Computed values

crystal, space group, method, shortest Rh–F bond length [Å], shortest Na–F bond length [Å], shortest Tl–F bond length [Å]
NaTl2RhF6, "Fm-3m, No. 225", DFT-r2SCAN, 1.99, 2.25, 3.00